At the PBEsol+DMFT level, CoFe$_{2}$Hf$_{3}$Pt$_{6}$ (C2/m) shows a largest long-lived d-shell local moment in the paramagnetic state of 1.971 Bohr magnetons and a largest instantaneous d-shell magnetic moment of 2.376 Bohr magnetons.